Formula; Space group; System; Functional; Remark; Result; measured
TiRhAl2; Pmc21; -; SCAN; -; electronic density of states near the Fermi level (within about 0.2 eV) 0.800 states/eV per atom; -
HfZrTiN3; P3m1, trigonal; ε_[0001] = +1%, uniaxial; rev-vdW-DF2; -; electronic density of states near the Fermi level (within about 0.2 eV) 0.356 states/eV per atom; -
Sn4As3; R-3m; +1.2% uniaxial strain along [1-100]; optB88-vdW; doubtful; electronic density of states near the Fermi level (within about 0.2 eV) 0.369 states/eV per atom; -
rutile-type chromium dioxide; -; -; DFT-LDA; -; "electronic density of states near the Fermi level (within about 0.2 eV) 0.257 states/eV per atom; spin polarization ratio near the Fermi energy 99.12 %; maximum site-projected spin moment 1.950 μ_B"; -
GeSi2C2Sn; Imm2, orthorhombic; -; TPSS; -; electronic density of states near the Fermi level (within about 0.2 eV) 0.248 states/eV per atom; -
NiCu3; R-3m, rhombohedral; -; revTPSS; -; "electronic density of states near the Fermi level (within about 0.2 eV) 0.506 states/eV per atom; Fermi velocity averaged over the Fermi surface 5.520 10⁵ m/s"; -
Fe3Ni2; Fmmm, orthorhombic; +0.5% (001) biaxial strain; LDA (VWN); -; "electronic density of states near the Fermi level (within about 0.2 eV) 1.152 states/eV per atom; spin polarization ratio near the Fermi energy -6.26 %; maximum site-projected spin moment 2.322 μ_B"; unstrained Fe0.6Ni0.4 (alloy, Fm-3m): ordered moment 2.44 μB (polycrystal, for Fe, 298 K, disordered, neutron scattering)
HfZr3C3N; R3m, rhombohedral; -; GGA-PBEsol; -; electronic density of states near the Fermi level (within about 0.2 eV) 0.173 states/eV per atom; -
TaNb3AsP3; Pmm2, orthorhombic; -; AM05; doubtful; electronic density of states near the Fermi level (within about 0.2 eV) 0.115 states/eV per atom; -
MoSSe; P-3m1, trigonal; external pressure of 2 GPa; rev-vdW-DF2; -; electronic density of states near the Fermi level (within about 0.2 eV) 0.399 states/eV per atom; -
hexagonal molybdenum phosphide; -; -1.2% (0001) biaxial strain; GGA-PBEsol; -; "electronic density of states near the Fermi level (within about 0.2 eV) 0.362 states/eV per atom; Fermi velocity averaged over the Fermi surface 6.597 10⁵ m/s; E_strained − E_unstrained 5.335 meV/atom; ⟨σ_∥⟩ (tension positive) -4.940 GPa"; -
bcc tungsten; -; -; r2SCAN meta-GGA; -; "electronic density of states near the Fermi level (within about 0.2 eV) 0.390 states/eV per atom; Fermi velocity averaged over the Fermi surface 8.678 10⁵ m/s"; -
SnSi7; P3m1, trigonal; ε_[0001] = +1.2%, uniaxial; r2SCAN meta-GGA; -; "electronic density of states near the Fermi level (within about 0.2 eV) 0.070 states/eV per atom; E_strained − E_unstrained 1.921 meV/atom; σ (uniaxial, tension positive) 2.322 GPa"; -
PtMg2; Fm-3m, cubic; -; GGA-PBE; -; "electronic density of states near the Fermi level (within about 0.2 eV) 0.293 states/eV per atom; Fermi velocity averaged over the Fermi surface 9.699 10⁵ m/s; G_Hill 25.76 GPa; Hill Young's modulus E_H 68.80 GPa; elastic stiffness constant C11 110.5 GPa; elastic stiffness constant C12 49.50 GPa"; -
CoCuAl; Fmmm, orthorhombic; -; WC; -; "electronic density of states near the Fermi level (within about 0.2 eV) 0.565 states/eV per atom; spin polarization ratio near the Fermi energy -51.61 %; maximum site-projected spin moment 1.201 μ_B"; -
RuCuAl4; P4/mmm, tetragonal; +2% (001) biaxial strain; r2SCAN meta-GGA; -; "electronic density of states near the Fermi level (within about 0.2 eV) 0.328 states/eV per atom; ⟨σ_∥⟩ (tension positive) 4.129 GPa"; -
beta-tin silicon; -; ε_[110] = -2.4%, uniaxial; GGA-PBEsol; -; "electronic density of states near the Fermi level (within about 0.2 eV) 0.351 states/eV per atom; Fermi velocity averaged over the Fermi surface 12.57 10⁵ m/s; E_strained − E_unstrained 6.134 meV/atom; σ (uniaxial, tension positive) -5.706 GPa"; -
Th2PtAu3; P-6m2, hexagonal; constrained to the Th2CoAu3 lattice; r2SCAN+rVV10; -; electronic density of states near the Fermi level (within about 0.2 eV) 0.703 states/eV per atom; -
KLaZrNbO6; F-43m, cubic; -; GGA-PBE; -; electronic density of states near the Fermi level (within about 0.2 eV) 0.267 states/eV per atom; -
NbWCo6; P-6m2; +2.4% biaxial strain in the (0001) plane; GGA-PBE; -; electronic density of states near the Fermi level (within about 0.2 eV) 0.975 states/eV per atom; -
WSi2; Fm-3m; -; r2SCAN meta-GGA; -; "electronic density of states near the Fermi level (within about 0.2 eV) 0.737 states/eV per atom; total-energy difference E − E_P6222 844.1 meV/atom"; -
InAl3As4; P2/m; at 5 GPa; r2SCAN+D3(BJ); -; electronic density of states near the Fermi level (within about 0.2 eV) 0.203 states/eV per atom; -
Ag3Au5; I4/mmm, tetragonal; +1% (110) biaxial strain; GGA-PBE; doubtful: the k-mesh, or the interpolation on it, may be too coarse; electronic density of states near the Fermi level (within about 0.2 eV) 0.276 states/eV per atom; -
TiWCr2C2; P4mm, tetragonal; uniaxial ε_[110] = +1.5%, ε_⊥ = 0; DFT-LDA; -; electronic density of states near the Fermi level (within about 0.2 eV) 0.613 states/eV per atom; -
CuZnO2; P3m1; -; PBE+D3(BJ); -; "electronic density of states near the Fermi level (within about 0.2 eV) 0.644 states/eV per atom; Fermi velocity averaged over the Fermi surface 2.215 10⁵ m/s"; -
rock-salt ZrN; Fm-3m; -; optB88-vdW; -; "electronic density of states near the Fermi level (within about 0.2 eV) 0.339 states/eV per atom; Fermi velocity averaged over the Fermi surface 10.06 10⁵ m/s"; -
Hf2ZrNb2N5; Immm; +2.25% biaxial strain in the (001) plane, other dimensions held; GGA-PBE; doubtful: the k-mesh, or the interpolation on it, may be too coarse; electronic density of states near the Fermi level (within about 0.2 eV) 0.475 states/eV per atom; -
MnFeNi2; P4/mmm, tetragonal; -; GGA-PBEsol; -; "electronic density of states near the Fermi level (within about 0.2 eV) 0.803 states/eV per atom; Fermi velocity averaged over the Fermi surface 3.510 10⁵ m/s; spin polarization ratio near the Fermi energy -37.35 %; maximum site-projected spin moment 3.293 μ_B"; -
NbZrO4; P-4m2; -; GGA-PBE; -; electronic density of states near the Fermi level (within about 0.2 eV) 0.643 states/eV per atom; -
Sn2PbSi5; Pm, monoclinic; constrained to the Sn2GeSi5 lattice; optB86b-vdW; doubtful; electronic density of states near the Fermi level (within about 0.2 eV) 0.040 states/eV per atom; -
GeSb2S4; -; two-dimensional structure, constrained to the GeSb2Se4 lattice; PBE+D2; doubtful; electronic density of states near the Fermi level (within about 0.2 eV) 0.142 states/eV per atom; -
cadmium silicon arsenide (CdSiAs2); R3m, rhombohedral; -1.2% (0001) biaxial strain; SCAN; -; electronic density of states near the Fermi level (within about 0.2 eV) 0.269 states/eV per atom; -